First-principles data

VYSbO₆ [Cc]; r2SCAN+U; mean combined spin moment of each V atom and the polarization it induces 1 μB
Sc3NiIr2Sn3 [P-62m]; r2SCAN; 400–700 nm absorption cross section per volume of a sphere in water in the small-particle limit 11 μm²/μm³; 700–1350 nm absorption cross section per volume of a sphere in water in the small-particle limit 4.0 μm²/μm³
V₂TiNa₂O₆ [C2/m]; r2SCAN+U; mean Bader atomic volume of sodium 8.1 Å3; mean Bader atomic volume of titanium 6.8 Å3; mean Bader atomic volume of vanadium 7.9 Å3; mean Bader atomic volume of oxygen 14.4 Å3
NbCu₂NaS₄ [Ama2]; r2SCAN; magnitude of e²qQ/h at the Nb site 31.2 MHz; highest NQR transition frequency for Nb 5.18 MHz
Cu₂OI [I4̄2d]; HSE06; calculated electronic band gap 0.00 eV
La2Ru2Al [Cmce]; r2SCAN; zz component of the La electric-field-gradient tensor in its principal axis system -12.5 ×10²¹ V/m²; EFG asymmetry (La) 0.39; magnitude of e²qQ/h at the La site 62.1 MHz; highest NQR transition frequency for La 13.1 MHz; zz component of the Ru electric-field-gradient tensor in its principal axis system -16.2 ×10²¹ V/m²; EFG asymmetry (Ru) 0.55
C7H5MnNO5 [P21/c]; r2SCAN+rVV10; bulk modulus 35 GPa
BiAgCa [P6̄2m]; HSE06; calculated band gap with SOC 0.05 eV